DFT results

At the PBEsol level, Ga$_{4}$AlP$_{4}$Sb in Imm2 shows an incompressibility of 76 GPa.
According to PBEsol, Nb$_{4}$ZnGaC$_{2}$ in P$\bar{6}$m2 has an incompressibility of 180 GPa.
At the PBEsol level, Cu3AsS4 in I-42m shows an incompressibility of 85 GPa.
According to PBEsol, CoNi$_{2}$Fe$_{3}$ in C2/m has an incompressibility of 192 GPa.